amorphous InGaZnO4 of low density (4.75 g/cm³), O atom (neighbours Ga at 1.81 Å (which has 4 O), Zn at 1.92 Å (4 O), In at 2.12 Å (5 O); 3.58 Å from the defect) at an O vacancy holding one H (charge -1; as H on metal; the missing O was bonded to 2 In and 1 Ga; nearest metals Ga at 1.8 Å, In at 2.2 Å, Zn at 2.7 Å, Ga at 3.0 Å and In at 3.2 Å); HSE06 ΔSCF on r2SCAN geometries (remark: not checked against measurements; a learned potential made the glass; it may ionize in a larger cell; metals trap two of the electrons, and in HSE06 such forms are almost never as stable as charge +1; without the cell's charged background, about 0.2 eV higher per unit of positive charge); O 1s core-level binding energy shift relative to the O average in the defect-free film: -0.35 eV